Simulation summary

compound	space group	system	method	result
Sn5Si2C	No. 156	-	r2SCAN meta-GGA	lowest zone-center optical phonon frequency (negative if imaginary) 34.45 cm-1
SnCdAg2STe3	No. 8	-	r2SCAN meta-GGA	formation enthalpy -0.30 eV per atom
TlCdAsSe	No. 160	-	PBEsol0	calculated bandgap energy 0.56 eV
Cu3Ir	No. 25	-	r2SCAN meta-GGA	EPC constant λ 0.364; electron MFP at 300 K 7.507 nm
ZnMgGe2As4	No. 82	-	HSEsol	aggregate compressional wave velocity V_P 4.916 km s⁻¹; shear sound speed (polycrystalline) 2.729 km s⁻¹; Debye temperature (elastic) 317.6 K
ScLi2BS4	No. 82	-	HSE06 hybrid DFT	calculated direct gap E_g,dir 3.836 eV
ZnAu3Sc2	No. 164	-	GGA-PBEsol	(ρλ)_c 9.740 10⁻¹⁶ Ω m²
Zn2Cu4HfMg	No. 123	-	HISS	calculated bandgap energy 0.00 eV
Ga6P3SbAs2	No. 8	-	GFN1-xTB (tight binding)	shear sound speed (polycrystalline) 2.683 km s⁻¹; Debye temperature (elastic) 308.8 K
AlZrSc2N	No. 123	-	MACE-MPA-0 (machine-learned potential)	lowest zone-center optical phonon frequency (negative if imaginary) 137.1 cm-1
Na4LiI5	R-3m	-	HSE06 hybrid DFT	calculated bandgap energy 4.73 eV
Al3CuFe2	No. 123	uniaxial strain ε = -1.5% along [110]	PET-OMat-S (machine-learned potential)	volume 12.2 Å^3/atom
Cu2SrMg	No. 194	-	PET-OMat-S (machine-learned potential)	volume 23.1 Å^3/atom
NiCuGe3O8	No. 8	(100) plane strained biaxially by -2.25%, remaining dimensions unchanged	r2SCAN+rVV10	total magnetic moment per atom 0.23 μ_B/atom
Ge2BiGaSe5	No. 8	-	r2SCAN meta-GGA	conduction-band effective mass 0.48 m_e
Zn6Cu2Ag2LuLa	No. 44	-	r2SCAN meta-GGA	formation enthalpy -0.26 eV per atom